- Y2TiVO6 in P21/c, (001) surface, ending in half a plane of Y2O2 over 2 O, TiV, 2 O, Y2O2 and 2 O: r2SCAN+U vertical relaxation of surface oxygen (negative towards the centre of the slab) -0.03 Å, vertical relaxation of surface yttrium (negative towards the centre of the slab) -0.40 Å
- Mg2ZnO3 (magnesium zinc oxide) in P-3m1, H interstitial defect (H_i): r2SCAN with HSE06 band edges unpaired electron number in the q = +1 state 0.00, unpaired electron number in the q = 0 state 1, unpaired electron number in the q = -1 state 0.00
- beta-BaCu2S2(101) slab, top layer a half-occupied layer of Ba, then Cu: r2SCAN E_surf 0.6 J m-2
- HgZn2S3 (mercury zinc sulfide) in Fdd2, (010)-oriented surface, top layer HgZnS2, then S: r2SCAN tensile surface stress τ averaged over in-plane directions 0.0 N/m
- ordered CdSn0.5Si0.5As2(001) slab in I-4, top layer a half-occupied layer of CdSn, then 2 As, from the bulk band edges: r2SCAN+rVV10 electron affinity χ 4.2 eV
- MnOs2F12 in P-1: r2SCAN+U+rVV10 E_above_hull 0.0 meV/atom, calculated density 5.57 g/cm³, energy of formation including the spin-orbit interaction -2.191 eV/atom
- Ca2Fe7O11 (calcium iron oxide) in C2/m, (001)-oriented surface, top layer a half-occupied layer of O, then Fe and O: r2SCAN vertical relaxation of surface oxygen (negative towards the centre of the slab) -0.24 Å
- Ca2Ta2O7 (calcium tantalum oxide) in C2/m, O vacancy defect (VO), Wyckoff site 4i, x = 0.43, y = 0, z = 0.71: r2SCAN with HSE06 band edges (2+/1+) double donor level above the valence band 2.98 eV, (2+/1+) double donor level below the conduction band 3.27 eV, (1+/0) donor level above the valence band 3.79 eV, (1+/0) donor level below the conduction band 2.46 eV, (0/1−) acceptor level above the valence band 5.44 eV, (0/1−) acceptor level below the conduction band 0.81 eV
- cotunnite HfO2 in Pnma, Hf vacancy: r2SCAN with HSE06 band edges ZPL position for electron capture by a center of charge -3 2.89 eV, relaxation energy for electron capture in charge state -3 1.06 eV, avg. phonon energy (e⁻ capture at q = -3) 50 meV, HR factor S, lower limit (e⁻ capture, charge state -3) 21.2, classical electron capture barrier for charge state -3 0.80 eV, luminescence band maximum for radiative capture of an electron by the defect with charge -3 1.84 eV
- infinite-layer SrCuO2 in P4/mmm: r2SCAN magnetic moment 0.0 μB/atom
- C10H8CoN6O4S2(100) slab in P-1, top layer H, then CO (out of CH2O) and H, from the bulk band edges: HSE06 electron affinity χ 3.3 eV
- Cu2MoS4 in P-42m, Mo vacancy: r2SCAN+rVV10 with HSE06 band edges (1+/0) donor level above the valence band 0.30 eV, (1+/0) donor level below the conduction band 1.53 eV, (0/1−) acceptor level above the valence band 1.66 eV, (0/1−) acceptor level below the conduction band 0.17 eV
- clinosafflorite (CoAs2), Sn substituting for As (SnAs), site multiplicity 4, Wyckoff letter e, coordinates 0.35 0.63 0.13: r2SCAN with HSE06 band edges (0/1−) acceptor level above the valence band 0.01 eV, (0/1−) acceptor level below the conduction band 0.27 eV
- HfS3 in Cmcm, S vacancy, site 8g at 0.2 0.91 0.25, in the growth that favours it most: r2SCAN+rVV10 with HSE06 band edges formation energy (E_F = E_g/2) 0.32 eV
- kesterite Ag2ZnSnTe4, Sr substituting for Ag (SrAg), Wyckoff position 2c at (0, 0.5, 0.25): r2SCAN+rVV10 with HSE06 band edges (1+/0) donor level above the valence band 0.87 eV, (1+/0) donor level below the conduction band 0.01 eV
- CaAl2Si2-type BaCd2As2 in P-3m1, interstitial Cd: r2SCAN+rVV10 with HSE06 band edges (remark: further charges may be stable) (2+/1+) double donor level above the valence band 0.75 eV, (2+/1+) double donor level below the conduction band 0.23 eV
- Ca3Ga3SbSi2O14(10-10) slab in P321, top layer O, then Ca: r2SCAN vertical relaxation of surface oxygen (negative towards the centre of the slab) -0.12 Å
- Zr(S1−xOx)2 (x = 0.128) in P-3m1, random substitutional alloy: r2SCAN+rVV10 average nearest-neighbor distance d(Zr–S) 2.57 Å, average nearest-neighbor distance d(Zr–O) 2.12 Å
- cubic In2O3, Y substituting for In (YIn), position 24d, fractional coordinates 0.28, 0, 0.25, growth limit with the lowest E_form for this defect: r2SCAN with HSE06 band edges (remark: further charges may be stable) formation energy (E_F = E_g/2) 0.25 eV
- hexagonal PuH3(10-11) slab in P63/mmc, top layer H, then 2 H: r2SCAN local magnetic moment of the topmost Pu atoms 4.19 Bohr magnetons
- La2Co2Ga2C (lanthanum cobalt gallium carbide) in C2/m, (001)-oriented surface, top layer La, then Ga: r2SCAN E_surf 0.8 J m-2
- LaTa3O9 (lanthanum tantalum oxide) in C2/m: r2SCAN with HSE06 band edges p-type limit of E_F − E_V 2.42 eV
- ordered Mg0.5Zn0.5Se(100) slab in Pmn21, top layer MgZnSe2, then MgZnSe2, from the bulk band edges: r2SCAN+rVV10 electron affinity χ 3.7 eV
- Ag2InBSe4 in I-4, (102) surface, ending in Se over Ag2InBSe2, from the bulk band edges: HSE06 IP 6.0 eV